DFT results

1. In2Ga2AlP5 [R3m], Si substituting for P (next to 1 Ga and 3 In), 5% Si: r2SCAN (remark: doubtful: the moment doesn't fit the electron count, so bands are partly filled on this k-mesh) total magnetization of the cell 0.557 μB, maximum local spin moment 0.088 μB
2. Ge3Si8Sn [No. 156], neutral Li interstitial defect (Li_i), 36-atom simulation cell: PBE (remark: doubtful) total magnetization of the cell 0.427 μB, maximum local spin moment 0.006 μB
3. alpha-disodium disulfide [No. 189], Cl on the S site (Cl_S) (site 2 of 2), Cl doping level: 16.7%: PBEsol (remark: doubtful) total magnetization of the cell 0.200 μB, maximum local spin moment 0.091 μB
4. Cr3GeNa3O8 [No. 10], neutral H interstitial defect (H_i), 30-atom simulation cell: PBEsol total magnetization of the cell 5 μB, maximum local spin moment 2.608 μB
5. fluorite calcium difluoride, neutral Cu interstitial defect (Cu_i), 24-atom simulation cell: LDA total magnetization of the cell 0.999 μB, maximum local spin moment 0.416 μB
6. GeRu [No. 221], Pd on the Ru site (Pd_Ru), 1-in-16 replacement: r2SCAN (remark: doubtful) total magnetization of the cell 0.222 μB, maximum local spin moment 0.104 μB
7. S5Se2Sn4Te [No. 8], As on the Se site (As_Se), 1-in-4 replacement: PBE (remark: doubtful) total magnetization of the cell 0.287 μB, maximum local spin moment 0.074 μB
8. In3GaAl2Sb6 [P-4m2], neutral Al vacancy, 24-atom cell: HSE06 (remark: doubtful: the moment doesn't fit the electron count, so bands are partly filled on this k-mesh) total magnetization of the cell 0.739 μB, maximum local spin moment 0.077 μB